La<sub>2</sub>Ag<sub>2</sub>O<sub>5</sub> (space group No. 12) was studied in EV93, where its average DOS within approximately ±0.2 eV of the Fermi level equals 0.278 states/eV per atom.